First-principles data

Q: What does r2SCAN+rVV10 give for the (0001) face of In1 Sc1 Se2 in R3̄m, no. 166?
A: The ionization potential is 4.33 eV.

Q: What does r2SCAN+rVV10 give for Cl5 Li1 Yb2 in C2/c, no. 15?
A: The magnetic moment is 0.00 μB/atom.

Task: estimate the DFT (r2SCAN) result for LaRhGa3 in Cmcm.
Answer: bulk modulus 100 GPa

Q: What does G0W0 from r2SCAN (with r2SCAN's spin-orbit coupling added) give for Ag1 In1 Te3 Zn1 in Cm, no. 8?
A: The computed least direct gap by G0W0 with spin-orbit coupling is 0.96 eV and the computed excess of the least direct gap over the band gap by G0W0 with spin-orbit coupling is 0.00 eV.

Task: estimate the DFT (r2SCAN) result for Ge1 Pb4 Te5 in R3̄m, no. 166.
Answer: distance from the electrons' edge to the other spin's 0.00 eV, electrons' distance to the next band at their edge 0.30 eV, holes' least distance to the next band, among the states near their edge 0.16 eV, hole mass in the lightest direction 0.14 mₑ, hole mass in the heaviest direction 0.66 mₑ and distance from the holes' edge to the other spin's 0.00 eV

Task: estimate the r2SCAN+U+rVV10 result for SrBiFeTiO6 in R3.
Answer: formation energy -2.50 eV/atom

Q: What does DFT (r2SCAN) give for hcp Hf in P63/mmc (no spin)?
A: The density is 13.26 g/cm³, the cohesive energy is 6.36 eV/atom and the states at Fermi level is 0.621 per eV per atom.
Experimentally, Hf (P63/mmc) has a density of 13.28 g/cm³ (298 K, from structural data) and a cohesive energy of 6.44 eV per atom (0 K).

Q: What does G0W0 from r2SCAN give for Al2 As3 In1 in Cc, no. 9?
A: The computed band gap by G0W0 is 2.26 eV.

Q: What does DFT (r2SCAN) give for ZrGeTe3 in Pnma?
A: The computed band gap is 0.22 eV.

Q: What does hybrid DFT (HSE06) give for O4 Sn1 Zr1 in P2/c, no. 13?
A: The computed least direct gap is 5.47 eV, the computed band gap with spin-orbit coupling is 5.30 eV, the density is 6.25 g/cm³ and the energy above competing phases is 37 meV/atom.

Q: What does r2SCAN+U give for Cu28 La3 O48 Tm1 in Fm3̄, no. 202?
A: The shear modulus is 97 GPa and the Young's modulus is 251 GPa.

Task: estimate the r2SCAN+D4 result for As4 Si1 Te7 in P3̄m1, no. 164.
Answer: volume 27.5 Å³/atom

Q: What does the study of a defect (r2SCAN+rVV10, against HSE06's band edges) give for P on Se's site in ZnInAsSe in R3m?
A: The defect's formation energy in mid-gap, under the growth that favours it is 0.01 eV.

Task: estimate the r2SCAN+rVV10 result for MgAuGa in P-62m.
Answer: formation energy -0.43 eV/atom

Task: estimate the r2SCAN+rVV10 result for MgHgS2 in I-42d.
Answer: volume 23.9 Å³/atom

Q: What does DFT (r2SCAN) give for the (0001) face of N1 Ti2 Zr1 in P6₃/mmc, no. 194 (slab: large)?
A: The adsorption energy of F by r2SCAN is -3.008 eV.

Q: What does DFT (r2SCAN) give for Sc16CrAl47 in I4/mmm (remark: the magnetic order is undecided)?
A: The largest atomic moment is 3.58 μB, the magnetisation is 0.04 T, the size of the spin polarisation at Fermi level is 3 % and the lead of parallel spins over the best other order is 1 meV per magnetic atom.

Task: estimate the r2SCAN+U result for FeVMoO7 in P-1.
Answer: computed least direct gap 2.74 eV and computed band gap with spin-orbit coupling 2.71 eV

Task: estimate the DFT (r2SCAN) result for Ta4CoNi in I422.
Answer: computed band gap 0.00 eV

Q: What does r2SCAN+rVV10 give for the (010) face of Hf1 Mo1 O4 in Cmmm, no. 65?
A: The work function is 4.14 eV.

Task: estimate the r2SCAN+rVV10 result for the (130) face of N2 O1 S3 in Cc, no. 9 (remark: perhaps lowered by a distortion).
Answer: surface energy 0.21 J/m2

Task: estimate the DFT (r2SCAN) result for the (110) face of Ge3 Hf3 Zr2 in Cmcm, no. 63.
Answer: surface energy 2.06 J/m2

Task: estimate the r2SCAN+U result for Sr2CoTeO6 in P21/c.
Answer: magnetic moment 0.00 μB/atom

Task: estimate the DFT (r2SCAN) result for the (110) surface of Co2TiGa in Fm-3m.
Answer: adsorption energy of CO by r2SCAN -2.219 eV

Q: What does r2SCAN+D4 give for monoclinic GeAs in C2/m?
A: The formation energy is -0.06 eV/atom.

Task: estimate the an optimally tuned hybrid (PBE-based, with a spin-orbit correction) result for P2 Sr1 Zn2 in P3̄m1, no. 164.
Answer: computed excess of the least direct gap over the band gap, by the optimally tuned hybrid 0.25 eV

Q: What does DFT (r2SCAN) give for Cu4 La1 Sr1 in Pmmm, no. 47?
A: The computed band gap is 0.00 eV.

Q: What does DFT (r2SCAN) give for Co2 Fe1 Ga1 in Fm3̄m, no. 225?
A: The density is 8.86 g/cm³, the energy above competing phases is -14 meV/atom, the cohesive energy is 4.49 eV/atom and the states at Fermi level is 0.34 per eV per atom.

Task: estimate the DFT-PBEsol result for Hf1 Pt1 Zn1 in Pnma, no. 62.
Answer: density 14.45 g/cm³, energy above competing phases 61 meV/atom and states at Fermi level 0.52 per eV per atom

Q: What does hybrid DFT (HSE06) give for As2 Cd1 Sr2 in Cmc2₁, no. 36?
A: The computed least direct gap is 1.19 eV.

Task: estimate the DFT (LDA) result for the (101) face of B1 Ni3 in Pnma, no. 62 (spin-paired calculation).
Answer: surface energy 2.80 J/m2

Q: What does DFT (r2SCAN) give for the (0001) surface of Lu5Ge3 in P63/mcm?
A: The surface energy is 1.33 J/m2.